Task: estimate the PET-MAD-S 1.6 (machine-learned potential) result for BaInO6I (P312).
Answer: C44 32.61 GPa, isotropic Poisson ratio (VRH) 0.320, aggregate compressional wave velocity VP 4.928 km/s, vt (polycrystal) 2.534 km/s and Debye temperature ΘD from the average sound velocity 333.7 K

Task: estimate the LAK result for Ti2Al3Ag3 (Pm) (remark: doubtful: it includes the strain energy of another functional's geometry).
Answer: formation energy from the elements 0.0 eV per atom

Q: What does DFT (PBEsol) give for Ga2AlP2As (I-4m2) (-1.5% biaxial strain in the (001) plane)?
A: The strain energy is 4.152 meV atom⁻¹ and the mean in-plane stress σ∥ (positive = tensile) is -2.010 GPa.

Task: estimate the optB88-vdW+U result for CoC2N2S2 (C2/m).
Answer: magnetic moment 0.4 μB/atom

Q: What does DFT (r2SCAN) give for ZnY2O4 (Fd-3m)?
A: The hole conductivity effective mass (directional harmonic mean) is 1.122 m_e.

Q: What does DFT (PBEsol) give for TlHCl2 (R-3m)?
A: The hole conductivity effective mass (directional harmonic mean) is 2.590 m_e, the isotropic shear modulus μ (Hill approximation) is 1.27 GPa, the aggregate Young's modulus Y (VRH) is 3.69 GPa, the C11 is 16.03 GPa and the C12 is 13.24 GPa.

Task: estimate the DFT (r2SCAN) result for CaPd2Ge2 (I4/mmm).
Answer: ρλ along the c-axis 11.62 10⁻¹⁶ Ω m²

Task: estimate the hybrid DFT (HSE06) result for Pb6ZnS2Se5 (R3m).
Answer: formation energy from the elements -0.5 eV per atom